Computed values

Calculations on CuPt3Al12 [Im-3m] with PET-OMat-S (machine-learned potential) yield a volume of 15.1 Å³/atom.

With MACE-MPA-0+D3(BJ) (machine-learned potential), we obtain for In2GeSiO7 [Cm] a volume of 12.7 Å³/atom.

With DFT (LDA), we obtain for the (100) surface of InCl [Cmcm] (4.3 Å film) (remark: doubtful: it includes the strain energy of another functional's geometry) a surface energy of 0.28 J/m2.

With DFT-PBEsol, we obtain for the (100) surface of perovskite BaZrS3 [Pnma] (10.8 Å film) an electron affinity of 4.82 eV.